DFT results

Compound	Case	Functional	Remark	Reaction energy (each species adsorbed separately) [eV]
reaction dmpd* + O* → CH3C(CH)CHC(CH2)CH3* + OH* on Ru(0001)	dmpd: 2,4-dimethylpentadienyl	RPBE//rev-vdW-DF2	not checked against measurements	0.24
HCOOH* dissociation into HCO* and OH* on Mo(111)	-	RPBE//rev-vdW-DF2	not checked against measurements	-0.73